Calculated properties

Ag2KPSe3S [Cm, #8]
functional: HSE06
calculated band gap: 1.5 eV